DFT results

At the DFT-PBE level, K5AuCS (R3m) (remark: doubtful) shows a lattice constant c of 37.85 Å. According to r2SCAN+D3(BJ), alpha-LiAlO2 (at a pressure of 3 GPa) has a mean electron mass of 0.54 m_e.